We ran HSE06 hybrid DFT on a substitutional copper atom in cubic diamond (C) (lowest formation energy configuration for each q) and found that its min eig(Pij), elastic dipole tensor, q = -1, EF − E_VBM = 0 (positive for expansion) is 21.7 eV, its intermediate principal value of the elastic dipole tensor (positive = expansive) for charge state -1, Fermi level at the VBM is 22.1 eV and its elastic dipole tensor, max. principal value (q = -1, EF at VBM, > 0 for expansion) is 36.9 eV. When aqueous-phase Ge–H scission of GeH3-H by the OH⁻ ion (3 extra explicit H2O, [etchant] = 1 M, associative pathway) is calculated with LC-ωPBE-D3(BJ)/SMD//B3LYP-D4 (remark: this method missed its lab check), the reactant-complex free energy at 25 °C, referenced to the free reactants is 29.9 kJ mol⁻¹, the ΔG of the first intermediate (adduct) vs. separated reactants at 25 °C is 110.9 kJ mol⁻¹, the Gibbs free energy change at 25 °C from the separated reactants to the second intermediate, with the bond broken and a new group bonded to the central atom is 116.2 kJ mol⁻¹, the relative Gibbs energy of the third transition state (hydrogen transfer, 25 °C, separated reactants = 0) is 118.6 kJ mol⁻¹ and the relative Gibbs energy of the post-reaction complex (25 °C, separated reactants as zero) is 20.1 kJ mol⁻¹. When an indium–phosphorus divacancy in InP (charge -1, spin 1/2, about C3v symmetry, nucleus: In with 4 P at 2.56 to 2.58 Å, 4.01 Å from the atom with the most spin, mean of 6 alike) is calculated with r2SCAN on HSE06 geometries (remark: this charge is never the stable one), the net unpaired spin inside the atomic Voronoi polyhedron is 0.005 electrons. When F trapped at a vacancy of N in ZrN [Fm-3m] (F next to 6 Zr) is calculated with r2SCAN meta-GGA (remark: not checked against measurements), the Eb of interstitial F to the vacancy (no ZPE, Eb > 0 for attraction) is 2.89 eV and the interstitial F–vacancy binding energy including zero-point energy (positive = attractive) is 2.95 eV. We ran HSE06 ΔSCF on r2SCAN geometries on the O atom (of those within 4 Å) whose 1s level changes most at an O vacancy holding one H (charge -1; with two electrons trapped on metals) in a-In–Ga–Zn–O with cation ratio In:Ga:Zn = 3:1:1 (remark: not checked against measurements; a learned potential made the glass; most sites may ionize in a larger cell; some sites include a lasting rearrangement of the glass; most sites are probably less stable than at charge +1) and found that its 1-standard-deviation spread of the O 1s XPS chemical shift over 9 sites is 0.53 eV. We ran transition-state theory on optB88-vdW//r2SCAN+rVV10 on HfCl4 adsorbed on a full inhibitor layer of thiophene (bound by thiophene → C4H4S*; 2.7 per nm²), less one molecule per cell, on clean (110) facet of W (A = 1.48 nm², P = 10 Pa) (remark: not checked against measurements; with estimated vibrations) and found that its log10(θ) at adsorption-desorption equilibrium for the intact molecule, 250 °C, reactions ignored is 0.0. We ran ωB97M-V//ωB97X-D3(BJ) on the gas-phase ion-pair formation e⁻ + CH3CHF → C2H3F⁺ + H⁻ + e⁻ (parent molecule: 1-fluoroethyl radical) (remark: not checked against measurements) and found that its thermochemical threshold at 0 K is 10.86 eV. When thermal-mode ALD Mo on Mo(110) (precursor: Mo(CO)6, co-reactant: N2H4) (doses: 10 Pa for 2 s then 100 Pa for 10 s, with 5 s purges) is calculated with a mean-field microkinetic model on r2SCAN+rVV10//rev-vdW-DF2 (worse than guessing on published processes) (remark: this model missed its lab check; the model has no sink for the precursor's carbon, so any that stays limits growth; saturation is unsure, as dense layers rebuild the surface; no growth of Mo, with solid MoN favoured; that may be false, as this functional puts deposition too far uphill; not yet steady), the net growth per cycle of molybdenum at a deposition temperature of 100 °C is 0.0061 atoms/nm².